Computed values

C16H6F4N2O2 (space group P21/c, no. 14), pressurized to 2 GPa by HSE06+D3(BJ) → lowest zone-center optical phonon frequency (negative if imaginary) 48.71 cm-1
BiFe2O (space group I41/amd, no. 141) by CHGNet 0.3.0 (machine-learned potential) → lowest zone-center optical phonon frequency (negative if imaginary) -101.2 cm-1
BaSnSb2O8 (space group C2/m) by MACE-MPA-0 (machine-learned potential) → lowest zone-center optical phonon frequency (negative if imaginary) -32.21 cm-1
Zn4S2SeTe (space group Pm, no. 6) by Stillinger-Weber (force field) → lowest zone-center optical phonon frequency (negative if imaginary) 80.76 cm-1
ordered Sn0.1Ge0.3Si0.6 (space group I-4m2, no. 119) by GFN1-xTB (tight binding) → lowest zone-center optical phonon frequency (negative if imaginary) 43.97 cm-1
C40 CrSi2, -0.5% strain applied along the [0001] axis by SevenNet-l3i5 (machine-learned potential) → lowest zone-center optical phonon frequency (negative if imaginary) 119.5 cm-1
SnSc2MgO6 (space group R3, no. 146) by DFT-PBEsol → lowest zone-center optical phonon frequency (negative if imaginary) 187.3 cm-1, average high-frequency dielectric constant 4.348, n_∞ (orientational average) 2.085, refractive index difference n_e − n_o -0.059
PdAg2O2 (space group Immm, no. 71), +2% equibiaxial strain in (010) by DFT-PBEsol → lowest zone-center optical phonon frequency (negative if imaginary) 35.43 cm-1
Ga5RhU (space group P4/mmm, no. 123) by DFT-PBEsol → lowest zone-center optical phonon frequency (negative if imaginary) 101.8 cm-1
InK3F6 (space group I4/m, no. 87) by DFT-PBEsol → lowest zone-center optical phonon frequency (negative if imaginary) -71.97 cm-1, average high-frequency dielectric constant 2.064, n_∞ (orientational average) 1.437, refractive index difference n_e − n_o 0.012
Al3Ru4Nb (space group Cmmm, no. 65) by DFT-PBEsol → lowest zone-center optical phonon frequency (negative if imaginary) 139.4 cm-1
AlSc3Se3S3 (space group R3, no. 146) by MACE-MPA-0 (machine-learned potential) → lowest zone-center optical phonon frequency (negative if imaginary) 86.17 cm-1
CuPt3Ge6 (space group R-3m, no. 166) by PET-OMat-S (machine-learned potential) → lowest zone-center optical phonon frequency (negative if imaginary) 29.86 cm-1
Re6V5Si (space group Cmmm, no. 65) by MACE-MPA-0 (machine-learned potential) → lowest zone-center optical phonon frequency (negative if imaginary) 108.6 cm-1
NiNbSi (space group Imm2, no. 44) by SevenNet-0 (machine-learned potential) → lowest zone-center optical phonon frequency (negative if imaginary) 99.47 cm-1
CuNi2Pt4Co (space group P4mm, no. 99) by EAM (force field) → lowest zone-center optical phonon frequency (negative if imaginary) 49.81 cm-1
Fe2BaAs4O14 (space group C2/c, no. 15) by MACE-MPA-0 (machine-learned potential) (remark: not the ground state) → lowest zone-center optical phonon frequency (negative if imaginary) 28.26 cm-1
TiW4 (space group I4/m) by HISS → lowest zone-center optical phonon frequency (negative if imaginary) 159.2 cm-1
HgMoIr2 (space group P4/mmm) by PET-MAD-S 1.6 (machine-learned potential) → lowest zone-center optical phonon frequency (negative if imaginary) 74.88 cm-1
Ca2SO (space group Pmma) by WC → lowest zone-center optical phonon frequency (negative if imaginary) 44.24 cm-1
Cd2GeO4 (space group I4/mmm, no. 139) by BEEF-vdW → lowest zone-center optical phonon frequency (negative if imaginary) -79.65 cm-1, optical absorption threshold at 10 per micron 2.484 eV, R(589 nm) 18.51 %, refractive index at 589 nm 2.461, imaginary part of the refractive index at 589 nm 0.319, refractive index at 193 nm 2.102
NiPt6Co2 (space group Fmmm, no. 69) by PET-OMat-S (machine-learned potential) → lowest zone-center optical phonon frequency (negative if imaginary) 89.74 cm-1
AlIrRh (space group Fmmm, no. 69) by SevenNet-0 (machine-learned potential) → lowest zone-center optical phonon frequency (negative if imaginary) -121.3 cm-1
Ni3PtLa2 (space group R-3m, no. 166) by HISS → lowest zone-center optical phonon frequency (negative if imaginary) 63.90 cm-1